Relaxed structures from a DFT study of In on P's site at the In core of the 30° Shockley partial in InP (F-43m)

They can include metastable forms and reference structures, such as a clean host or a free molecule. Learned potentials proposed many of the starting structures, and made any amorphous part.

The defect in the dipole's cell (In289P287, charge +1, net moment 1 μB), relaxed in r2SCAN:
576
Lattice="22.3452 -20.4671 0.9988 21.172 20.4671 -0.9253 0 0 16.707" pbc="T T T"
P 13.006 9.782 -0.389
In 29.904 10.656 -0.358
In 27.543 7.235 -0.261
P 27.511 9.788 -0.263
In 15.433 10.629 -0.266
P 17.894 6.392 -0.216
P 25.142 6.383 -0.191
In 20.312 7.232 -0.183
P 20.283 9.787 -0.203
In 22.695 10.633 -0.204
P 15.463 13.193 -0.244
P 22.697 13.189 -0.168
In 17.888 14.041 -0.173
In 25.102 14.042 -0.206
P 22.813 2.973 -0.094
In 17.968 3.841 -0.143
In 25.214 3.83 -0.128
P 17.963 16.601 -0.088
P 25.127 16.596 -0.124
In 20.388 17.471 -0.067
In 15.86 0.445 0.043
P 13.523 -0.476 0.142
P 20.544 -0.424 0.058
P 27.956 -0.388 0.081
In 22.949 0.42 0.051
P 18.301 -3.82 0.211
P 25.612 -3.814 0.23
In 20.708 -2.975 0.184
In 13.549 -3.03 0.292
In 28.04 -2.956 0.283
P 30.524 -7.24 0.418
P 32.943 -3.746 0.449
In 11.176 -6.559 0.474
In 32.944 -6.343 0.517
P 11.226 -4.045 0.489
P 8.736 -7.272 0.609
In 6.345 -3.003 0.73
In 35.394 -2.965 0.828
P 6.392 -0.441 0.867
In 4.059 0.471 0.985
P 35.781 -0.408 1.14
P 42.969 -0.438 1.086
In 40.582 0.435 1.143
P 4.406 3.004 1.236
In 6.859 3.83 1.303
In 36.047 3.998 1.446
P 6.919 6.385 1.424
P 36.009 6.524 1.524
P 9.974 -0.635 1.628
P 33.609 3.359 1.638
In 9.358 7.195 1.627
In 33.718 0.888 1.712
P 11.893 2.921 1.722
In 31.135 7.315 1.68
P 31.127 9.854 1.717
In 11.794 10.652 1.683
P 14.245 6.38 1.775
P 28.757 6.406 1.828
P 16.651 9.789 1.833
In 26.306 10.637 1.833
In 14.303 3.824 1.854
In 28.802 3.85 1.881
P 21.522 6.382 1.913
In 16.668 7.23 1.862
In 23.931 7.23 1.898
P 23.901 9.785 1.882
In 19.072 10.634 1.885
P 19.089 13.193 1.918
P 26.302 13.191 1.868
In 21.504 14.046 1.93
P 19.183 2.98 1.966
P 26.419 2.978 1.97
In 21.594 3.828 1.981
P 21.564 16.604 2.018
In 23.976 17.471 1.991
P 24.197 -0.433 2.132
In 12.244 0.411 2.144
In 19.348 0.431 2.148
In 26.599 0.428 2.088
In 21.946 -16.614 2.23
P 16.948 -0.423 2.193
P 19.536 -17.474 2.264
P 22.005 -14.058 2.323
In 24.421 -13.214 2.336
In 22.003 -6.379 2.347
P 21.937 -3.825 2.276
In 17.103 -2.975 2.304
In 24.351 -2.986 2.292
In 17.245 -13.141 2.373
P 24.436 -10.656 2.374
P 17.218 -10.598 2.413
In 19.628 -9.769 2.369
In 26.856 -9.826 2.427
P 26.836 -7.269 2.405
P 19.591 -7.217 2.358
In 14.753 -6.395 2.442
P 29.228 -3.893 2.41
P 14.709 -3.84 2.407
In 31.478 -0.444 2.38
In 12.374 -9.803 2.55
In 29.258 -6.447 2.492
In 9.961 -3.099 2.472
P 31.724 -10.697 2.579
P 12.356 -7.257 2.6
P 34.157 -7.239 2.635
In 31.691 -3.173 2.623
In 7.53 -6.43 2.708
In 36.589 -6.408 2.831
P 7.558 -3.88 2.769
In 7.824 0.43 2.798
P 36.647 -3.84 2.903
In 39.098 -3.012 3.001
P 2.973 -0.437 3.093
In 0.586 0.438 3.149
P 39.358 -0.456 3.204
In 36.992 0.421 3.285
P 8.136 2.928 3.375
P 37.116 2.99 3.514
In 34.772 7.282 3.637
P 10.584 6.303 3.738
In 10.594 3.72 3.75
In 32.333 4.004 3.781
P 32.336 6.526 3.767
In 13.002 7.203 3.847
P 13.005 9.775 3.793
In 29.92 10.669 3.821
In 27.543 7.254 3.915
P 27.519 9.806 3.913
In 15.427 10.636 3.911
P 15.45 13.203 3.932
P 15.528 2.971 3.98
P 29.991 2.983 3.981
In 17.953 3.82 4.04
P 17.886 6.377 3.963
P 25.146 6.384 3.985
In 20.305 7.226 3.996
P 20.284 9.784 3.973
In 22.697 10.637 3.974
P 22.712 13.196 4.008
In 17.877 14.043 4.006
In 25.121 14.056 3.971
P 22.809 2.973 4.079
In 25.206 3.829 4.053
P 17.937 16.603 4.098
P 25.189 16.617 4.051
In 20.361 17.464 4.112
P 20.584 -0.434 4.221
In 15.661 0.427 4.244
In 22.978 0.422 4.207
P 23.129 -17.473 4.32
In 25.551 -16.615 4.333
P 27.604 -0.495 4.281
In 18.348 -16.612 4.367
P 25.622 -14.06 4.431
In 20.803 -13.202 4.419
P 23.197 -7.247 4.446
In 18.377 -6.389 4.45
P 25.549 -3.86 4.407
P 18.318 -3.836 4.385
In 20.72 -2.986 4.359
P 13.222 -0.433 4.37
P 18.393 -14.053 4.452
In 28.048 -13.222 4.505
P 28.079 -10.663 4.529
P 20.81 -10.645 4.458
In 16 -9.79 4.514
In 23.224 -9.803 4.46
P 15.973 -7.24 4.513
In 25.615 -6.416 4.483
In 13.475 -2.983 4.474
In 27.974 -3.04 4.464
In 29.897 0.444 4.48
P 13.598 -10.645 4.605
P 30.518 -7.263 4.603
In 30.509 -9.832 4.652
In 11.112 -6.352 4.663
In 32.959 -6.442 4.745
P 33.014 -3.88 4.711
P 11.057 -3.762 4.683
P 8.73 -7.248 4.788
In 6.433 -2.996 4.9
In 35.449 -3.001 5.007
P 6.737 -0.438 4.992
In 33.362 0.572 4.973
In 4.293 0.428 5.128
P 35.676 -0.443 5.312
P 42.867 -0.442 5.272
In 40.48 0.431 5.343
P 4.444 2.981 5.404
In 6.884 3.812 5.461
In 35.926 3.881 5.611
P 6.93 6.372 5.589
P 35.957 6.428 5.707
P 33.538 3.019 5.761
In 9.362 7.19 5.799
P 11.844 2.886 5.93
In 31.136 7.304 5.885
P 31.125 9.844 5.898
In 11.802 10.624 5.879
In 14.276 3.792 6.043
P 14.231 6.356 5.959
P 28.745 6.419 6.003
In 16.656 7.217 6.038
P 16.647 9.78 6.005
In 26.303 10.63 6.011
P 19.189 2.977 6.141
In 28.773 3.87 6.06
P 21.524 6.378 6.088
In 23.932 7.226 6.073
P 23.898 9.781 6.059
In 19.068 10.629 6.058
P 19.091 13.189 6.087
P 26.295 13.182 6.051
In 21.506 14.046 6.1
In 23.98 17.481 6.146
P 26.397 2.967 6.152
In 21.598 3.823 6.161
P 21.57 16.605 6.18
P 24.093 -0.458 6.348
P 16.969 -0.435 6.29
In 19.363 0.427 6.284
In 21.925 -16.613 6.413
P 31.422 -0.42 6.351
In 26.462 0.414 6.365
P 19.513 -17.479 6.45
P 21.996 -14.057 6.503
In 24.412 -13.203 6.517
P 19.57 -7.242 6.544
In 21.982 -6.401 6.531
P 14.708 -3.853 6.534
P 21.912 -3.846 6.465
In 17.101 -2.986 6.46
In 24.324 -3.007 6.481
In 17.193 -13.195 6.551
P 17.191 -10.642 6.598
P 24.438 -10.647 6.552
In 19.601 -9.797 6.551
In 26.861 -9.81 6.609
P 26.853 -7.25 6.582
In 14.755 -6.407 6.6
P 29.236 -3.846 6.582
In 12.107 0.403 6.566
In 12.371 -9.817 6.687
P 12.357 -7.271 6.689
In 29.278 -6.412 6.67
In 31.655 -2.969 6.664
P 31.727 -10.705 6.758
P 34.178 -7.278 6.851
In 7.524 -6.446 6.898
In 9.927 -3.098 6.912
In 36.595 -6.404 7.022
P 7.527 -3.9 6.991
P 36.642 -3.836 7.12
In 39.081 -2.989 7.19
P 2.998 -0.425 7.177
In 7.684 0.448 7.224
In 0.602 0.437 7.256
P 39.218 -0.426 7.395
In 36.803 0.463 7.487
P 8.093 2.965 7.578
P 9.935 -0.626 7.739
P 37.065 3.008 7.702
In 34.752 7.277 7.813
In 10.563 3.739 7.948
In 32.352 3.853 7.893
P 10.576 6.315 7.92
P 32.354 6.416 7.922
In 13.001 7.199 8.032
P 13.014 9.768 7.984
In 29.905 10.647 8
P 29.977 3 8.136
P 17.894 6.389 8.138
In 27.535 7.236 8.105
P 20.281 9.785 8.15
P 27.507 9.788 8.093
In 15.435 10.631 8.088
P 15.466 13.196 8.109
In 25.1 14.042 8.147
P 15.558 2.975 8.154
In 17.969 3.837 8.214
In 25.204 3.825 8.244
P 25.136 6.378 8.166
In 20.312 7.229 8.172
In 22.694 10.632 8.151
P 22.696 13.188 8.184
In 17.889 14.047 8.177
P 25.127 16.596 8.228
P 22.803 2.968 8.266
P 17.961 16.607 8.258
In 20.385 17.476 8.281
P 20.515 -0.435 8.42
P 27.758 -0.446 8.404
In 15.865 0.442 8.4
In 22.911 0.415 8.427
In 30.137 0.464 8.363
P 23.137 -17.475 8.483
In 18.308 -16.618 8.544
In 25.561 -16.614 8.49
In 20.694 -2.987 8.541
P 13.526 -0.478 8.497
P 18.379 -14.06 8.629
P 25.629 -14.059 8.596
In 20.79 -13.206 8.596
P 20.809 -10.649 8.634
In 23.223 -9.802 8.639
P 23.206 -7.245 8.622
In 18.356 -6.391 8.63
P 18.288 -3.835 8.566
P 25.562 -3.847 8.582
In 13.549 -3.033 8.647
In 27.979 -2.995 8.637
In 28.058 -13.228 8.672
P 28.087 -10.663 8.702
In 15.978 -9.795 8.692
P 15.948 -7.24 8.694
In 25.623 -6.404 8.658
P 13.567 -10.634 8.781
In 30.515 -9.819 8.824
P 30.524 -7.245 8.777
In 11.174 -6.563 8.829
P 11.226 -4.048 8.844
P 32.969 -3.768 8.793
In 32.944 -6.35 8.883
P 8.735 -7.28 8.964
In 6.344 -3.002 9.083
In 35.411 -2.936 9.202
P 6.394 -0.44 9.218
In 4.062 0.472 9.332
P 42.924 -0.43 9.418
In 40.52 0.428 9.457
P 35.596 -0.394 9.573
P 4.41 3.005 9.589
In 6.861 3.833 9.656
In 35.914 3.892 9.827
P 6.922 6.388 9.778
P 35.964 6.441 9.883
P 9.976 -0.635 9.982
P 33.512 3.117 10
In 9.36 7.2 9.982
In 31.15 7.272 10.022
In 11.795 10.662 10.044
P 11.895 2.92 10.077
P 14.249 6.376 10.136
P 31.132 9.821 10.062
In 14.306 3.82 10.211
P 28.759 6.397 10.178
In 16.67 7.23 10.216
P 16.654 9.789 10.186
P 23.899 9.784 10.237
In 19.073 10.636 10.237
In 26.302 10.641 10.186
P 26.3 13.194 10.221
P 19.184 2.977 10.325
P 26.425 2.969 10.331
In 21.595 3.825 10.346
In 28.815 3.841 10.255
P 21.521 6.38 10.269
In 23.931 7.228 10.257
P 19.09 13.195 10.268
In 21.504 14.049 10.281
In 23.975 17.474 10.342
P 31.266 -0.468 10.424
P 21.563 16.608 10.365
P 24.168 -0.443 10.503
In 12.245 0.41 10.499
In 19.347 0.429 10.52
In 26.563 0.416 10.489
P 19.513 -17.482 10.609
In 21.926 -16.618 10.577
P 21.923 -3.837 10.633
P 16.948 -0.426 10.554
P 21.998 -14.061 10.673
In 17.195 -13.187 10.729
In 24.416 -13.211 10.689
P 24.439 -10.653 10.727
In 19.606 -9.791 10.724
P 19.579 -7.236 10.713
In 21.99 -6.392 10.703
In 17.102 -2.979 10.661
In 24.334 -2.995 10.654
In 33.514 0.661 10.675
P 17.197 -10.635 10.767
In 26.861 -9.812 10.781
P 26.85 -7.252 10.757
In 14.75 -6.402 10.796
In 29.272 -6.407 10.843
P 14.708 -3.846 10.762
P 29.227 -3.848 10.751
In 9.96 -3.099 10.825
In 31.647 -2.973 10.815
P 31.727 -10.692 10.934
In 12.372 -9.816 10.901
P 12.354 -7.267 10.952
P 34.164 -7.228 10.994
In 7.529 -6.428 11.058
P 7.556 -3.878 11.121
In 36.597 -6.402 11.187
In 7.824 0.431 11.151
P 36.659 -3.84 11.266
In 39.105 -3.006 11.354
P 2.969 -0.434 11.433
P 39.369 -0.455 11.549
In 0.58 0.44 11.473
In 36.984 0.386 11.629
P 8.137 2.929 11.729
P 37.097 2.968 11.873
In 34.774 7.283 11.988
In 10.594 3.722 12.104
In 32.378 3.991 12.124
P 10.585 6.306 12.092
P 32.347 6.518 12.122
P 13.007 9.781 12.148
In 13.002 7.208 12.203
In 29.923 10.667 12.158
P 15.529 2.97 12.336
P 30.037 2.976 12.321
P 17.887 6.378 12.317
P 25.152 6.382 12.339
In 27.548 7.259 12.262
P 20.284 9.786 12.327
P 27.52 9.81 12.261
In 15.431 10.635 12.265
In 22.697 10.64 12.328
P 15.455 13.2 12.286
In 25.12 14.059 12.324
P 22.822 2.973 12.441
In 17.953 3.822 12.396
In 25.222 3.824 12.415
In 20.305 7.228 12.35
P 22.711 13.2 12.36
In 17.881 14.041 12.359
P 17.944 16.6 12.448
P 25.186 16.621 12.403
In 30.123 0.399 12.53
In 20.366 17.465 12.464
P 27.741 -0.45 12.608
P 20.601 -0.429 12.591
In 15.66 0.426 12.602
In 23 0.423 12.596
P 23.129 -17.47 12.66
In 18.318 -16.617 12.71
In 25.55 -16.609 12.68
P 18.323 -3.833 12.742
In 20.725 -2.982 12.719
P 13.221 -0.433 12.725
P 18.389 -14.057 12.802
P 25.628 -14.053 12.781
In 20.798 -13.201 12.768
P 20.812 -10.643 12.809
In 23.227 -9.796 12.812
P 23.207 -7.239 12.798
In 18.379 -6.387 12.804
In 25.626 -6.401 12.834
P 25.565 -3.844 12.759
In 13.475 -2.983 12.827
In 27.983 -2.995 12.813
In 28.053 -13.209 12.856
P 28.09 -10.646 12.88
In 16.002 -9.789 12.867
P 15.976 -7.239 12.867
P 30.533 -7.225 12.948
P 13.602 -10.644 12.957
In 30.518 -9.801 13
In 11.112 -6.351 13.012
In 32.952 -6.319 13.049
P 11.056 -3.761 13.035
P 32.991 -3.73 12.957
P 8.731 -7.249 13.134
In 6.431 -2.994 13.252
P 6.732 -0.435 13.342
In 35.465 -2.966 13.364
In 4.285 0.431 13.474
In 33.612 0.659 13.48
P 42.906 -0.444 13.612
In 40.53 0.439 13.662
P 35.869 -0.458 13.773
P 4.442 2.985 13.752
In 6.883 3.816 13.812
P 6.932 6.378 13.939
In 35.962 3.921 13.976
P 35.986 6.465 14.062
In 9.364 7.2 14.148
P 33.578 3.121 14.184
In 31.135 7.335 14.213
P 31.127 9.87 14.243
In 11.794 10.665 14.214
P 11.842 2.887 14.283
P 14.231 6.358 14.312
P 28.756 6.428 14.343
In 14.274 3.794 14.397
In 28.814 3.876 14.369
P 21.526 6.382 14.442
In 16.656 7.219 14.391
In 23.936 7.229 14.424
P 16.648 9.78 14.36
P 23.901 9.784 14.411
In 19.069 10.63 14.413
In 26.307 10.632 14.362
P 19.091 13.189 14.443
P 26.296 13.184 14.403
P 19.192 2.981 14.496
P 26.437 2.974 14.509
In 21.602 3.828 14.514
In 21.506 14.048 14.455
P 21.57 16.607 14.535
In 23.981 17.482 14.501
P 16.973 -0.431 14.645
P 31.51 -0.362 14.574
In 19.367 0.432 14.642
P 24.206 -0.429 14.709
In 26.616 0.421 14.72
P 19.525 -17.471 14.782
In 21.934 -16.606 14.755
P 22.006 -14.049 14.849
P 21.94 -3.826 14.82
In 17.104 -2.981 14.814
In 24.354 -2.983 14.839
In 17.218 -13.171 14.903
In 24.42 -13.193 14.866
P 24.448 -10.635 14.902
In 19.618 -9.779 14.903
P 19.587 -7.224 14.897
P 26.869 -7.232 14.933
In 22 -6.382 14.884
P 14.712 -3.847 14.887
P 29.266 -3.813 14.92
In 12.103 0.404 14.919
P 17.208 -10.619 14.951
In 12.377 -9.803 15.034
In 26.87 -9.794 14.96
P 12.36 -7.258 15.04
In 14.76 -6.399 14.951
In 29.292 -6.38 15.016
In 31.679 -2.897 14.981
P 31.728 -10.692 15.104
P 34.161 -7.224 15.161
In 7.525 -6.446 15.246
P 7.526 -3.899 15.342
In 9.925 -3.097 15.265
In 36.596 -6.407 15.373
P 36.648 -3.844 15.469
In 39.093 -2.999 15.544
P 3.005 -0.424 15.532
In 0.611 0.441 15.612
In 7.678 0.448 15.577
P 39.391 -0.45 15.76
In 37.042 0.481 15.828
P 8.089 2.966 15.93
P 37.136 3.033 16.045
P 9.93 -0.625 16.092
In 32.374 4.012 16.234
In 34.782 7.329 16.156
In 10.56 3.741 16.299
P 10.574 6.319 16.269
P 32.363 6.543 16.281
In 12.996 7.209 16.377
P 15.557 2.977 16.506
P 30.023 3.099 16.473
In 30.387 0.594 16.657
P 23.138 -17.47 16.832
In 25.562 -16.613 16.841
In 18.366 -16.593 16.891
P 25.631 -14.057 16.947
In 20.817 -13.188 16.946
P 18.41 -14.036 16.98
In 28.06 -13.226 17.023
P 20.828 -10.63 16.986
In 15.996 -9.768 17.042
In 23.241 -9.783 16.99
P 15.96 -7.216 17.046
P 23.227 -7.224 16.974
In 18.37 -6.375 16.981
In 25.646 -6.378 17.009
P 28.089 -10.661 17.054
P 13.583 -10.59 17.132
In 30.516 -9.816 17.175
